Within r2SCAN, FeBiTe in P2_1/c, no. 14 is found to have an energy of formation of 0.15 eV per atom.
Ga3AlP3As in Pmm2, no. 25 was studied in PET-MAD-S 1.6 (machine-learned potential), where its energy of formation equals -0.54 eV per atom.
Within OFR2, Na2InScSe4 in I-4, no. 82 is found to have an energy of formation of -1.17 eV per atom.
Within WC, Mg4STe3 in P3m1, no. 156 (remark: doubtful: it includes the strain energy of another functional's geometry) is found to have an energy of formation of -0.95 eV per atom.
Ir2P3N in P21 was studied in SevenNet-l3i5 (machine-learned potential) (remark: doubtful: it relaxed to a cell whose proportions differ from the given one's by over 8%), where its energy of formation equals -0.33 eV per atom.
LuScTa2O8 in P2 was studied in mBEEF (remark: doubtful: it includes the strain energy of another functional's geometry), where its energy of formation equals -3.45 eV per atom.
Within PBEsol, TaPd8 in I4/mmm is found to have an energy of formation of -0.34 eV per atom.
VRu in Imma, no. 74 was studied in RPA@r²SCAN, where its energy of formation equals -0.24 eV per atom.